DFT results

The reaction BuSH → SBu* + H* (by S-H scission, opening one of the surface's Si-O bonds; BuSH = butanethiol) on dried amorphous SiO2, with strained, exposed Si and 1.4 free OH per nm² (1.45 nm² cell, gas at 10 Pa) was studied in transition-state theory on optB88-vdW//r²SCAN+rVV10 (remark: r2SCAN+rVV10 missed its lab check on sticking probabilities; one patch of a glass that a learned potential made; the slab has a lower form), where its Arrhenius activation energy of the reaction from the adsorbed state (250 °C) equals 0.41 eV, its log10 of the rate constant of the reaction from the adsorbed state in s⁻¹ (250 °C) equals 9.0, its log10 of the reverse rate constant in s⁻¹ (250 °C) equals 2.3 and its log10 of the forward rate per site in s⁻¹, ignoring the reverse reaction (250 °C) equals 4.4.
Within transition-state theory on ωB97M-V//r²SCAN+rVV10, the reaction C5HF6O2* + H2O → Hhfac + OH* at a full inhibitor layer of hexafluoroacetylacetone (enol) (bound by Hhfac + NH2* → C5HO2F6* + NH3; 1.7 per nm²) on a-Si3N4 with an areal density of 4.3 per nm² for NH2 and 4.3 per nm² for NH (1.16 nm² cell, gas at 10 Pa) (remark: r2SCAN+rVV10 missed its lab check on layers' densities and losses; its edge-sharing tetrahedra may be unusually reactive; one patch of a glass that a learned potential made; the slab has a lower form) is found to have a Arrhenius activation energy of the reaction from the adsorbed state (250 °C) of 1.27 eV, a log10 of the rate constant of the reaction from the adsorbed state in s⁻¹ (250 °C) of -1.7, a log10 of the reverse rate constant in s⁻¹ (250 °C) of -3.4, a Arrhenius activation energy of desorption of the gaseous product (250 °C) of 0.85 eV, a log10 of the rate constant of desorption of the gaseous product in s⁻¹ (250 °C) of 9.1 and a log10 of the reaction probability per collision (250 °C) of -14.9.